Crystal, Symmetry, System, Method, Remark, Conduction-band effective mass [mₑ]
triclinic CuAgAl2STe3, P1, -, rMS-RPBEl, -, 0.17
monoclinic FeBi2SnO6, P21/c, -, r2SCAN+rVV10, -, 1.13
BaSrCa4P4, C2/m, -, LMBJ, doubtful, 0.82
triclinic Al2Ga4P5As, P1, -, r2SCAN+D3(BJ)-ATM, -, 0.40
monoclinic TiSnPtS6, Cm, "nanosheet, layer count 1", r2SCAN+SOC, doubtful, 0.62
rhombohedral Au3TaSeS3, R3m, -, GGA-PBEsol, -, 0.20
CdAtCl, C2, -, HSE06 hybrid DFT, -, 0.34
tetragonal ordered CdTe0.5Se0.5, P-4m2, -, GLLB-SC, -, 0.08
monoclinic RhTeCl, C2/m, -, rVV10, -, 0.44
monoclinic SrScCuTe3, P21/m, -, r2SCAN+rVV10, -, 0.54
Mg2Pb3S4Se, R-3m, -, optPBE-vdW, -, 0.33
MgSnSi2O6, R3, -, r2SCAN+D3(BJ), doubtful, 1.34
hexagonal MgPbSSe, P-6m2, -, r2SCAN meta-GGA, doubtful, 0.68
orthorhombic CsNa2F3, Immm, -, r2SCAN+SOC, -, 0.52
tetragonal Ga5NP4, I-4, -, GGA-PBEsol, -, 0.11
orthorhombic InAl2As3, Pmn21, -, HISS, -, 0.32
monoclinic MgAsTe2Br, C2/m, -, AM05, -, 0.23
orthorhombic Pb2Cd6Se4Te3S, Fmm2, -, GGA-PBEsol, -, 0.24
tetragonal Na3SbO4, P4122, -, HSE06 hybrid DFT, -, 0.39
Au3TaSe2S2, Cmm2, -, r2SCAN meta-GGA, -, 0.21
Be2GeSiAs4, I-4, -, OFR2, -, 0.32
cubic SnSiC4N8, P-43m, -, GGA-PBEsol, -, 2.37
Ba2PdSe, R-3m, -, r2SCAN meta-GGA, -, 0.32
cubic HfNiGe, F-43m, -, r2SCAN meta-GGA, -, 0.65
Hf3Zr2SSe9, Cm, -, optB88-vdW, doubtful, 0.50
triclinic MgGa2S2Te2, P1, -, TASK, doubtful, 0.72
MgSe, Cm, -, r2SCAN meta-GGA, -, 0.21
CaMgMo2O8, P422, -, r2SCAN meta-GGA, -, 2.04
SnP2O6F2, P-3, -, r2SCAN+D3(BJ), -, 0.74
triclinic NiV2F12, P-1, -, HSE06 hybrid DFT, doubtful, 7.18
Ca2MgS3, P-3m1, -, PBEsol+D3(BJ), -, 0.44
Mg4AsSe2I, I-4, -, HLE17, -, 0.23